{"formula": "wurtzite GaN", "sg": "P63mc", "case": "Sn on Ga's site next to a vacancy of Ga, in its lowest form at each charge", "xc": "DD-r²SCAN", "remark": "not checked against measurements", "lowest principal elastic dipole moment at charge 0 (positive sign: defect expands the lattice) [eV]": 8.2, "P_2 (q = 0), elastic dipole tensor eigenvalue with P_1 ≤ P_2 ≤ P_3 (positive for expansion) [eV]": 11.1, "largest principal value of the elastic dipole tensor in charge state 0 (positive for lattice expansion) [eV]": 13.0}
{"formula": "m-hafnium dioxide", "case": "silicon dopant on a hafnium site next to a tin dopant on a hafnium site (Si_Hf–Sn_Hf), in its lowest form at each charge", "xc": "r2SCAN", "remark": "not checked against measurements", "min eig(P_ij), elastic dipole tensor, q = -2, E_F − E_VBM = 0 (positive for expansion) [eV]": 0.6, "middle of the three eigenvalues of the elastic dipole P, charge state q = -2, Fermi level pinned at the VBM, P > 0 for expansion [eV]": 18.6, "largest elastic dipole eigenvalue at charge -2, Fermi energy at the valence-band maximum (positive if the lattice expands) [eV]": 26.8}
{"formula": "sapphire (aluminium oxide)", "case": "zirconium dopant on an aluminum site next to a zirconium dopant on an aluminum site (Zr_Al–Zr_Al), in its lowest form at each charge", "xc": "HSE06", "remark": "the spin is unsure; not checked against measurements", "lowest principal elastic dipole moment at charge 0 (positive sign: defect expands the lattice) [eV]": 27.4, "P_2 (q = 0), elastic dipole tensor eigenvalue with P_1 ≤ P_2 ≤ P_3 (positive for expansion) [eV]": 42.3, "largest principal value of the elastic dipole tensor in charge state 0 (positive for lattice expansion) [eV]": 42.3}
{"formula": "quartz (silicon dioxide)", "sg": "P3_221, trigonal", "case": "tin dopant on a silicon site next to a zirconium dopant on a silicon site (Sn_Si–Zr_Si), in its lowest form at each charge", "xc": "HSE06", "remark": "the pair may not be bound; not checked against measurements", "lowest principal elastic dipole moment at charge 0 (positive sign: defect expands the lattice) [eV]": 3.8, "P_2 (q = 0), elastic dipole tensor eigenvalue with P_1 ≤ P_2 ≤ P_3 (positive for expansion) [eV]": 4.9, "largest principal value of the elastic dipole tensor in charge state 0 (positive for lattice expansion) [eV]": 12.4}